DFT results

Crystal	Space group	Theory	Remark	Energy of mixing from TiSe3 and TiTe3 in the P21/m structure [meV/atom]
monoclinic Ti₂Te₅Se	Pm	SevenNet-l3i5 (machine-learned potential)	doubtful: it includes the strain energy of another functional's geometry	3.611